Formula & System & Method & Remark & Voronoi atomic spin population ρ [electrons] \\
\hline
low quartz (silica) & N replacing O, charge +1, spin 1, about C1 symmetry, nucleus: Si with 3 O at 1.58 to 1.59 Å and 1 N at 1.81 Å, 1.81 Å from the atom with the most spin & DD-PBE0 on HSE06 geometries & HSE06, which gave the structure, may spread the hole too far & -0.007 \\